Task: estimate the PBEsol result for diffusion of the Si self-interstitial along the coincidence interface of B20 CoSi(001) with TiN(001) (matched at 4:9 surface cells, rotated by 0°, TiN strained by -2.4% and -2.4%) (remark: the same calculation in r2SCAN missed its lab check; an idealized interface; not relaxed in its magnetic state; the defect's lowest form includes an antisite, and might come apart; the interface was relaxed in a higher electronic state).
Answer: defect formation energy at the boundary minus that of the same defect in bulk CoSi -4.63 eV